DFT results

| compound | symmetry | system | theory | result |
|---|---|---|---|---|
| rhombohedral intermetallic TiTaCo3Cu | R3m | V_Ti^× defect, supercell size: 24 atoms | optPBE-vdW | electronic DOS in a window of about ±0.4 eV centered on the Fermi energy 1.310 states/eV per atom; spin polarization near the Fermi level -13.31 %; net spin magnetic moment per cell 3.468 μB; largest local magnetic moment (spin contribution) 0.661 μB |
| tetragonal Cu2SiSe4 | I-42m | S_Se defect, 1 out of 20 | EV93 | electronic DOS in a window of about ±0.4 eV centered on the Fermi energy 0.719 states/eV per atom |
| B2 RuAl | Pm-3m | Pd substituting for Al, 1 in 16 | HSEsol | electronic DOS in a window of about ±0.4 eV centered on the Fermi energy 0.567 states/eV per atom |
| monoclinic ruthenium palladium nickel germanide Ru3Pd2Ni3Ge8 | Pm | Ru_i^× defect, supercell size: 32 atoms | HSE06 | electronic DOS in a window of about ±0.4 eV centered on the Fermi energy 0.220 states/eV per atom |
| orthorhombic calcium platinum gallium phosphide Ca2Pt7GaP3 | F222 | Sb_P defect (4-fold site), 1 out of 12 | HSE06 | electronic DOS in a window of about ±0.4 eV centered on the Fermi energy 0.261 states/eV per atom |
| WMoPt2 | P4/mmm | Ag substituting for Pt, 1 in 16 | HSE06 | electronic DOS in a window of about ±0.4 eV centered on the Fermi energy 0.507 states/eV per atom |
| tetragonal intermetallic FeGa5 | I4/mcm | Mn_Fe defect, 1 out of 8 | r2SCAN | electronic DOS in a window of about ±0.4 eV centered on the Fermi energy 0.390 states/eV per atom; spin polarization near the Fermi level -35.12 %; net spin magnetic moment per cell 13.14 μB; largest local magnetic moment (spin contribution) 2.480 μB |
| La3In4Ge | I4/mcm | Sb substituting for Ge, 1 in 4 | MS-PBEl | electronic DOS in a window of about ±0.4 eV centered on the Fermi energy 0.613 states/eV per atom |